## FeN (F-43m), j: 1.2, double counting: fixed, bands: r2scan, kelvin: 600, wavelength: 5000
r²SCAN+DMFT at 600 K with J = 1.2 eV, no U on the anions and a fixed double counting, paramagnetic, from the conductivity under 0.5 eV results
remark: as a metal, which may be false
DMFT plasma frequency from the optical conductivity below 0.5 eV: 4.61 eV

## (21-34)-oriented Y3ZrO6 surface (R-3)
r2SCAN meta-GGA results
surface formation energy: 1.09 J m-2

## MgZrSb (Pnma), (201) surface
r2SCAN meta-GGA results
surface formation energy: 0.83 J m-2

## CoNi4Be8 (C2/m)
r2SCAN meta-GGA results
ΔHf: -0.35 eV atom⁻¹

## CaPb2SnTe4 (R-3m), temperature: 300
Boltzmann equation in r²SCAN results
lattice thermal conductivity (κxx + κyy + κzz)/3 at room temperature (r2SCAN, BTE): 0.69 W/mK
300 K lattice thermal conductivity (LTC) in the lowest-κ direction from r2SCAN Boltzmann transport calculations: 0.62 W/mK
ratio of maximum to minimum directional lattice thermal conductivity at room temperature from the Boltzmann transport equation with the r2SCAN functional: 1.17
mean phonon Γ/ω at room temperature (r2SCAN BTE): 7.56 %
off-diagonal share of the lattice thermal conductivity at room temperature from r2SCAN Boltzmann transport: 35.89 %

## K2Li2Ba4Ag4Po3Te9 (Pmm2)
DFT (PBEsol) results
mass density: 6.49 g/cm3
density of states at the Fermi energy: 0.10 per eV per atom

## FeSn2 (I4/mcm), (312) surface
r2SCAN meta-GGA results
E_vac − EF: 4.25 eV

## SiO(SeO3) (P21)
G0W0 from r²SCAN results
calculated smallest direct gap from G₀W₀, neglecting the electron–hole interaction: 7.27 eV